crystal, symmetry, system, theory, remark, result
ZnMn3O7, R-3, "Cd substituting for Zn, 1 in 4", DFT (PBEsol), not the ground state, substitution energy E_sub 1.0 eV
Mo7Ag, P4/mmm, -, r2SCAN meta-GGA, -, a-axis length 6.301 Å; c lattice constant 3.192 Å
Pd4CuIn, C2/m, "Pt-for-Pd substitution (next to 2 Cu, 3 In and 7 Pd), 1 in 24", optB88-vdW, -, electronic DOS in a window of about ±0.4 eV centered on the Fermi energy 0.530 states/eV per atom
(110) Li2CdSb surface, Fm-3m, 7.1 Å film, MACE-MPA-0 (machine-learned potential), -, specific surface energy 0.4 J/m²
(010) IrPdSi2 surface, P21/m, 3.5 Å film, DFT-LDA, -, electronic DOS in a window of about ±0.2 eV centered on the Fermi energy 0.537 states/eV per atom
SrCaAuAl, Amm2, "(010) surface, 8.7 Å film", HSE06 hybrid DFT, -, work function Φ 2.9 eV
(10-10) MgScGa surface, P63/mmc, 16.4 Å film, HSE06 hybrid DFT, -, electronic DOS in a window of about ±0.2 eV centered on the Fermi energy 0.537 states/eV per atom
TaRhCo4, F-43m, "Sc-for-Ta substitution, 1 in 4", DFT (PBEsol), -, substitution energy E_sub -0.1 eV
ordered MoS0.5SeTe0.5, -, "As-for-Se substitution (site 2 of 2) in a sheet, 1 in 12", r2SCAN meta-GGA, -, a-axis length 3.335 Å; unit cell dimension b 5.771 Å; geometric thickness (center to center of the outermost atoms) 3.660 Å; mean distance between the dopant and its 3 nearest neighbours 2.578 Å; relative variation of the area per atom -0.187 %
YScTa2O8, C2, "P substituting for O (site 4 of 4), 1 in 16", DFT (PBEsol), -, substitution energy E_sub 7.3 eV
Hf3SSe3Te2, P3m1, "Sb substituting for S, 1 in 4", vdW-DF-cx, -, electronic DOS in a window of about ±0.4 eV centered on the Fermi energy 0.240 states/eV per atom
(100) Ga5Al7 surface, C2/m, 19.7 Å film, OFR2, -, work function Φ 4.2 eV
BaAg2BSe4, I-42m, "C substituting for B, 1 in 4", r2SCAN meta-GGA, -, a-axis length 6.860 Å; c lattice constant 8.041 Å; mean distance between the dopant and its 4 nearest neighbours 1.999 Å; relative change in volume per atom 0.303 %
Hf4FePt, P4/mcc, -, r2SCAN meta-GGA, -, a-axis length 6.373 Å; c lattice constant 5.606 Å; theoretical density 14.07 g/cm3; average nearest-neighbour interatomic distance 2.669 Å; minimum nearest-neighbour distance 2.642 Å
(110) Rh5Al surface, P4/mmm, 7.7 Å film, MS-PBEl, -, work function Φ 4.9 eV
inverse spinel NiMn2O4, Imma, "neutral O vacancy (next to 3 Mn and 1 Ni), 28-atom cell, from the pure elements", r2SCAN meta-GGA, -, ΔEf 4.0 eV
Ge2Si7C, Cm, -, GFN1-xTB (tight binding), -, electronic DOS in a window of about ±0.4 eV centered on the Fermi energy 0.122 states/eV per atom
SrInAlS4, P4/nbm, -, DFT (PBEsol), -, formation enthalpy -1.3 eV atom⁻¹
ordered PbS0.4Se0.4Te0.2, Cm, "Sb-for-Pb substitution (next to 3 S and 3 Se), 1 in 15", DFT (PBEsol), -, calculated HOMO-LUMO gap 0.000 eV
Ti4CoNi, Cmmm, -, HSE06 hybrid DFT, "doubtful: a missing or small moment may come from starting with too little spin, or none", electronic DOS in a window of about ±0.4 eV centered on the Fermi energy 0.533 states/eV per atom; enthalpy of mixing ΔH_mix from the I4/mmm end members Ti2Co and Ti2Ni 118.3 meV per atom
Sr2WAgO6, C2/m, "neutral H interstitial, 30-atom cell", BEEF-vdW, -, electronic DOS in a window of about ±0.4 eV centered on the Fermi energy 0.209 states/eV per atom
MgPb3Sn2Se6, P3m1, -, BEEF-vdW, -, incompressibility 46 GPa
(10-10) V2ZnN surface, P63/mmc, 9.9 Å film, BEEF-vdW, doubtful: it includes the strain energy of another functional's geometry, specific surface energy 2.4 J/m²
tetragonal AgInS2, -, "Mo-for-In substitution, 1 in 8", M11, -, net magnetic moment of the simulation cell (spin only) 1 Bohr magnetons; largest single-site spin moment (m_max) 0.828 Bohr magnetons